DFT results

crystal; symmetry; theory; result
monoclinic ScSb3S6; #11; r2SCAN+rVV10; "nearest neighbours (Sb–S) 2.45 Å; nearest neighbours (Sc–S) 2.67 Å"
hexagonal lanthanum silver tin selenide (La3AgSnSe7); #173; r2SCAN+rVV10; "nearest neighbours (Sn–Se) 2.49 Å; nearest neighbours (Ag–Se) 2.56 Å; nearest neighbours (La–Se) 3.04 Å"